Simulation summary

| Formula | System | Theory | Remark | Standard deviation over atoms of the initial-state Pt 4f shift [eV] |
|---|---|---|---|---|
| pair of Pt(111) electrodes separated by amorphous HfO₂ | mean line of the regular Pt atoms inside the electrode in a stack | PBEsol on r2SCAN geometries | one small model of the interface; the stack has a lower, rebuilt form | 0.03 |